First-principles data

We ran HSE06 hybrid DFT on the point defect N_O in X1-lutetium monosilicate (site 4e at 0.29 0.06 0.3) and found that its (+/0) level relative to the valence band maximum is 1.25 eV, its (+/0) level's depth below the conduction band minimum is 5.10 eV, its (0/−) level relative to the valence band maximum is 2.22 eV and its (0/−) level's depth below the conduction band minimum is 4.13 eV.

When the C_Ge–S_Ge pair in alpha-germanium is calculated with HSE06 hybrid DFT, the binding energy of the complex ((C_Ge-S_Ge)⁺ from C_Ge⁰ + S_Ge⁺, positive means attraction) is 0.57 eV and the binding energy of the complex ((C_Ge-S_Ge)⁰ from C_Ge⁰ + S_Ge⁰, positive means attraction) is 0.76 eV.

When the Al_Zn–Va_Se pair in sphalerite zinc monoselenide is calculated with HSE06 hybrid DFT (remark: shallow levels aren't counted), the q_max (most positive stable charge) is 3 e.

When the (10-11) face of rhombohedral Sc₂O₃ (scandium sesquioxide) (space group R-3c, #167) (O termination above Sc, from the bulk band edges) is calculated with HSE06 hybrid DFT, the E_vac − E_CBM is 1.3 eV.